Calculated properties

reaction AlI3* → AlI2* + I* on Al/Sc-terminated Al3Sc(111) precovered with 2.5 (MeCp) per nm², surface cell area 2.03 nm² by rev-vdW-DF2 (remark: this method missed its lab check on clean surfaces' barriers; the surface itself rearranges; may include a further rebuilding of the surface) => energy of the transition state relative to the gas-phase reactant -1.54 eV
reaction Rh(acac)3* → Rh(acac)2* + acac* on Rh(111) precovered with 3.8 CO per nm², 1.57 nm² cell, acac: acetylacetonate by RPBE//rev-vdW-DF2 (remark: any barrier to entering the layer is left out; DFT didn't follow the whole path) => energy of the transition state relative to the gas-phase reactant 2.86 eV
the reaction Mo(CH2CHCH2)Cp(CO)2* → Mo(CH2CCH2)Cp(CO)2* + H* on Mo(321) precovered with 1.8 (Cp) per nm², 1.67 nm² cell by optB88-vdW//rev-vdW-DF2 (remark: the same calculation in rev-vdW-DF2 missed its lab check on clean surfaces' barriers) => energy of the transition state relative to the gas-phase reactant -3.60 eV
the reaction SiH4* → SiH3* + H* on Ni/Si-terminated NiSi(111) precovered with 1.9 dmap per nm², 1.54 nm² cell, dmap: 1-dimethylamino-2-propoxide by rev-vdW-DF2 (remark: this method missed its lab check on clean surfaces' barriers; the layer has a lower arrangement that the search missed) => energy of the transition state relative to the gas-phase reactant -0.01 eV
step (CH3)2NNH2* → CH3N(CH2)NH2* + H* on COD-precovered Ru(0001) (1.3 COD/nm²), 1.59 nm² cell, cod: 1,5-cyclooctadiene by optB88-vdW//rev-vdW-DF2 (remark: the same calculation in rev-vdW-DF2 missed its lab check on clean surfaces' barriers; any barrier to entering the layer is left out) => energy of the transition state relative to the gas-phase reactant -0.74 eV
reaction IrCl(CO)3* → Ir(CO)3* + Cl* on Si-terminated IrSi(011) (axes b < a < c) precovered with 7.6 Cl per nm², surface cell area 1.57 nm² by optB88-vdW//rev-vdW-DF2 (remark: the same calculation in rev-vdW-DF2 missed its lab check on clean surfaces' barriers; the barrier may be far too high, as the path may not begin at the reactant's lowest pose; the layer rearranges into a higher form than its reference, and a lower one may exist) => energy of the transition state relative to the gas-phase reactant 0.31 eV
loss of one Cl atom from adsorbed IrCl3 to the Ir(111) surface, leaving IrCl2* and Cl*, at a silicon precoverage of 7.8 atoms per nm², surface cell area 1.03 nm² by r²SCAN+rVV10//rev-vdW-DF2 (remark: the same calculation in rev-vdW-DF2 missed its lab check on clean surfaces' barriers; the surface itself rearranges) => energy of the transition state relative to the gas-phase reactant -5.31 eV
IrCl(CO)3* → Ir(CO)3* + Cl* on Ir-precovered Al/Ir-terminated IrAl(110) (15.6 Ir/nm²), surface cell area 1.02 nm² by r²SCAN+rVV10//rev-vdW-DF2 (remark: the same calculation in rev-vdW-DF2 missed its lab check on clean surfaces' barriers) => energy of the transition state relative to the gas-phase reactant -4.49 eV
TiF4* dissociation into TiF3* and F* on Al-terminated Al3Ti(110) with 17.9 preadsorbed Ti atoms per nm², surface cell area 1.4 nm² by RPBE//rev-vdW-DF2 (remark: the surface itself rearranges; the program warned about an electronic state) => energy of the transition state relative to the gas-phase reactant -3.87 eV, energy of the transition state less that on the clean surface, both relative to the gas -3.56 eV
surface reaction Si3H8* → SiH3SiH2* + SiH3* over Si-terminated tetragonal MoSi2(112) pre-covered by 8.1 Cl atoms per square nanometre, surface cell area 1.24 nm² by RPBE//rev-vdW-DF2 (remark: the layer has a lower arrangement that the search missed; the surface itself rearranges; the layer rearranges into a higher form than its reference, and a lower one may exist; may include a further rebuilding of the surface; DFT didn't follow the whole path) => energy of the transition state relative to the gas-phase reactant 4.26 eV, energy of the transition state less that on the clean surface, both relative to the gas 3.23 eV
NbI5* dissociation into NbI4* and I* on Si-terminated NbSi2(10-12) with 9.8 preadsorbed H atoms per nm², surface cell area 1.53 nm² by optB88-vdW//rev-vdW-DF2 (remark: the same calculation in rev-vdW-DF2 missed its lab check on clean surfaces' barriers; the surface itself rearranges; the layer rearranges into a higher form than its reference, and a lower one may exist; any barrier to entering the layer is left out) => energy of the transition state relative to the gas-phase reactant -2.11 eV
the reaction AlH2(dmap)* → AlH(dmap)* + H* on Al/Cu-terminated θ-CuAl2(101), dmap: 1-dimethylamino-2-propoxide by rev-vdW-DF2 (remark: this method missed its lab check; the path may not begin at the reactant's pose) => energy of the transition state relative to the gas-phase reactant -1.46 eV
loss of one H atom from adsorbed CH3CH2CH2CH3 to the Co/Si-terminated CoSi2(110) surface, leaving CH3CH2CH2CH2* and H* by RPBE//rev-vdW-DF2 => energy of the transition state relative to the gas-phase reactant 1.37 eV
reaction Ni(CO)4* → Ni(CO)3* + CO* on Ni-terminated δ-Ni2Si(100) (axes b < a < c) precovered with 5.7 CH3 per nm², surface cell area 1.05 nm² by optB88-vdW//rev-vdW-DF2 (remark: the same calculation in rev-vdW-DF2 missed its lab check on clean surfaces' barriers; the layer rearranges into a higher form than its reference, and a lower one may exist; the saddle is mainly another motion than the bond's breaking) => energy of the transition state relative to the gas-phase reactant -1.21 eV
decomposition of surface-bound SiCl4 to surface-bound SiCl3 and Cl on Si-terminated TaSi2(10-12) bearing an Cl precoverage of 7.9 per nm², surface cell area 1.53 nm² by optB88-vdW//rev-vdW-DF2 (remark: the same calculation in rev-vdW-DF2 missed its lab check on clean surfaces' barriers; the layer has a lower arrangement that the search missed; the barrier may be too high, as the path starts above the reactants' lowest state; the surface itself rearranges; counts from the reactant's rearranged layer; the top may be too high, as its layer is in a higher form than the reactant's; may include a further rebuilding of the surface; DFT didn't follow the whole path) => energy of the transition state relative to the gas-phase reactant 1.67 eV, energy of the transition state less that on the clean surface, both relative to the gas 1.65 eV
surface reaction Si2H6* → SiH3SiH2* + H* on the (110) face of CsCl-type RuSi with mixed Ru–Si termination and 2.1 preadsorbed C(CH2)3 per nm², 0.97 nm² cell, tmm: trimethylenemethane by optB88-vdW//rev-vdW-DF2 (remark: the same calculation in rev-vdW-DF2 missed its lab check on clean surfaces' barriers) => energy of the transition state relative to the gas-phase reactant -1.92 eV, energy of the transition state less that on the clean surface, both relative to the gas 0.09 eV
the reaction Ti(CH3)2Cp2* → Ti(CH3)Cp2* + CH3* on Si-terminated C54-TiSi2(111) precovered with 7.7 CH3 per nm², 1.82 nm² cell by RPBE//rev-vdW-DF2 (remark: the surface itself rearranges) => energy of the transition state relative to the gas-phase reactant 2.07 eV, energy of the transition state less that on the clean surface, both relative to the gas 1.57 eV
reaction Al(N(CH3)2)3* → Al(N(CH3)2)2* + N(CH3)2* on Al-terminated RuAl(100) precovered with 1.9 (EtCp) per nm², surface cell area 1.61 nm² by RPBE//rev-vdW-DF2 (remark: the layer has a lower arrangement that the search missed; the layer rearranges into a higher form than its reference, and a lower one may exist; the search may have missed a lower arrangement of the layer) => energy of the transition state relative to the gas-phase reactant 1.53 eV, energy of the transition state less that on the clean surface, both relative to the gas 2.04 eV
reaction AlH(CH3)2* → Al(CH3)2* + H* on Al/Ni-terminated NiAl(110) precovered with 3.7 (Cp) per nm², surface cell area 1.64 nm² by optB88-vdW//rev-vdW-DF2 (remark: the same calculation in rev-vdW-DF2 missed its lab check on clean surfaces' barriers; the layer rearranges into a higher form than its reference, and a lower one may exist; any barrier to entering the layer is left out) => energy of the transition state relative to the gas-phase reactant -1.02 eV
SiH2Br2_ad → SiHBr2_ad + H_ad on the (010) facet of ScSi terminated by both Sc and Si (axis lengths c < a < b) by r²SCAN+rVV10//rev-vdW-DF2 (remark: the same calculation in rev-vdW-DF2 missed its lab check; it probably has a faster way to split; further bonds break past the saddle) => energy of the transition state relative to the gas-phase reactant -2.55 eV
surface reaction WO2Cl2(ad) → WO2Cl(ad) + Cl(ad) on the Si termination of tetragonal WSi2(112) in the presence of preadsorbed Si (14.5 atoms per nm²), surface cell area 1.24 nm² by rev-vdW-DF2 (remark: this method missed its lab check on clean surfaces' barriers; the search may have missed a lower arrangement of the layer) => energy of the transition state relative to the gas-phase reactant -1.89 eV, energy of the transition state less that on the clean surface, both relative to the gas 0.30 eV
reaction CH4* → CH3* + H* on Al-terminated γ-TiAl(110) precovered with 10.2 CH3 per nm², surface cell area 1.37 nm² by RPBE//rev-vdW-DF2 (remark: the layer has a lower arrangement that the search missed; the surface itself rearranges; counts from the reactant's rearranged layer; may include a further rebuilding of the surface) => energy of the transition state relative to the gas-phase reactant 3.04 eV, energy of the transition state less that on the clean surface, both relative to the gas 1.24 eV
the reaction SiCl4* → SiCl3* + Cl* on Co/Si-terminated CoSi(100) precovered with 3.2 Me-amd per nm², 1.56 nm² cell, Me-amd: N,N'-dimethylacetamidinate by RPBE//rev-vdW-DF2 (remark: the layer has a lower arrangement that the search missed; the barrier may be too low, as DFT didn't follow the whole path; a lower path may have been missed; any barrier to entering the layer is left out) => energy of the transition state relative to the gas-phase reactant 1.56 eV